| formula | space group | case | method | remark | result |
|---|---|---|---|---|---|
| the reaction CHCCH* → CHC* + CH* on W(110) | - | - | rev-vdW-DF2 | - | C-C distance in the transition state (breaking bond) 1.91 Å; magnitude of the transition state's imaginary frequency (rigid slab) 412 cm-1; net Bader charge on the adsorbate in the transition state -2.02 e; zero-point correction to the forward barrier -0.05 eV |
| AlCo | No. 221 | freestanding 1.26-nm-diameter nanowire oriented along the [111] direction, modeled as a periodic Al27Co27 cell of 54 atoms | r2SCAN on rescaled PBEsol geometries | this method missed its lab check on elements' work functions | work function 4.72 eV |
| Ru(0001)/a-HfO2/Ru(0001) | - | model's only O atom bonded to two Hf and two Ru in the amorphous HfO2 in a stack | PBEsol on r2SCAN geometries | atoms' shifts narrowly missed their lab check; one small model of the interface; the stack has a lower, rebuilt form; the shift's zero is unsure by a few tenths of an eV | initial-state O 1s binding-energy shift (relative to the mean line 3 to 5.5 Å from the metal in the amorphous HfO2) 0.96 eV |
| gas-phase dissociative electron attachment e⁻ + Me2NNH2 → CH3NNH2 + CH3⁻ | - | parent molecule: 1,1-dimethylhydrazine | B2GP-PLYP-D3(BJ)//ωB97X-D3(BJ) | not checked against measurements | thermochemical threshold energy at 0 K 2.65 eV |
| hydroxyl-covered anatase TiO2(001) with a terminal OH density of 4.7 × 10¹⁴ cm⁻² | - | adsorbed product of the step O-H* + ZnEt2 → O-ZnEt* + C2H6, adsorbed at an areal density of 0.78/nm² | r2SCAN on r2SCAN+rVV10 geometries | the real surface's full reconstruction is left out; the product may have lower forms | shift of the vacuum level by the adsorbate (relative to the adsorbate-free surface) -0.05 eV |
| a single Ti adatom on bare Si(100), with buckled dimers (p(2×2)) | - | - | transition-state theory on r2SCAN+rVV10 | this method missed its lab check on barriers; assumes that the spin changes freely along the path | rate per path of hopping in the easiest direction (25 °C) 1.5e-10 s⁻¹; rate per path of hopping in the easiest direction (100 °C) 5.8e-06 s⁻¹; rate per path of hopping in the easiest direction (250 °C) 0.97 s⁻¹; rate per path of hopping in the easiest direction (400 °C) 780 s⁻¹ |
| reaction C2H4* → 2 CH2* on Si-terminated tetragonal WSi2(112) | - | - | RPBE//rev-vdW-DF2 | not checked against measurements; the surface itself rearranges | reaction energy (each species adsorbed separately) 0.21 eV |
| the gas-phase reaction YCp2(CF3) → YCp2 + CF3 | - | - | ωB97M-V//PBE0-D3(BJ) | not checked against measurements | bond dissociation enthalpy at 298 K 381.9 kJ/mol; Gibbs energy of reaction at 298 K and 1 bar 331 kJ/mol; Gibbs energy of reaction at 500 K and 1 bar 294 kJ/mol; Gibbs energy of reaction at 700 K and 1 bar 259 kJ/mol |